Simulation summary

Al2GaInO6 in Cm, No. 8, under biaxial strain of +0.75% in the (010) plane by DFT-LDA → m<sub>e</sub>* 0.31 mₑ
AsInS<sub>2</sub>Te in Imm2, #44 by GGA-PBE (remark: doubtful: the gap is so narrow that the bands may be inverted) → m<sub>e</sub>* 0.45 mₑ